Calculated properties

* α-AlF3(01-12) at its sixfold-coordinated site, reaction Al* + 3 F* + 2 CF3COOH(g) → Al vacancy + AlF(CF3COO)2(g) + 2 HF(g) at a top Al atom (originally bonded to 6 F), lateral cell area of 1.92 nm²: rev-vdW-DF2//r²SCAN+rVV10 (remark: r2SCAN+rVV10 missed its lab check on which materials etch) ΔE_rxn per atom removed (overall reaction) 4.86 eV
* B4 zinc monoxide, aluminum-vacancy pair (Al_Zn–v_Zn), charge -1, C1 symmetry, local vibrational mode: the 6th highest of 7 found about its light atoms, in a phonon gap: r2SCAN (remark: its lab check passed, but had no case like this; the defect has a further local mode, which wasn't calculated) harmonic vibrational wavenumber 316 cm-1
* the gas-phase protolysis WH2Cp2 + CH3C(O)OH → WH(CH3C(O)O)Cp2 + H2: ωB97X-D3(BJ) length of the newly formed W–O bond in the first product 2.10 angstrom, Mayer's bond order for the new tungsten-oxygen bond in the first-listed product 0.73, Hirshfeld charge of W in the first product 0.33 e, length of the new H-H bond in the second product 0.76 angstrom, Mayer bond order between the two newly bonded H atoms of the second product 1.00
* alpha-cristobalite SiO2 (101) surface carrying 4.9 × 10¹⁴ single silanols/cm², band of the symmetric Si-C stretch of CH3 bonded to Si (mixed with the symmetric Si-O stretch of O bonded to two Si; one mode per cell) at the reacting site before the step O-SiMe3* + SiCl4 → O-SiCl3* + SiMe3Cl (earlier: SiMe3(NMe2) binds at O-H and loses NMe2 as HNMe2), lateral cell size 1.6 nm²: r²SCAN+rVV10 (remark: less sure, as it couples to atoms that were held) portion of the band attributable to the stated motion 72 %